| crystal | space group | theory | nearest neighbours (N–H) [Å] | nearest neighbours (C–N) [Å] | nearest neighbours (C–S) [Å] | nearest neighbours (Mn–N) [Å] | nearest neighbours (Hg–S) [Å] |
|---|---|---|---|---|---|---|---|
| C8H16HgMnN12S8 | I-4 | r2SCAN+rVV10 | 1.01 | 1.18 | 1.62 | 2.03 | 2.60 |